Computed values

one Pb atom on free-standing monolayer 1T-HfSe2 with two Se vacancies, one in each face and as close as they can be, at the transition state for passing through | r²SCAN+rVV10 (remark: the spin state depends on the k-mesh) | Hirshfeld spin population of Pb, N↑ − N↓: 0.00 Bohr magnetons | total spin magnetic moment: 2 Bohr magnetons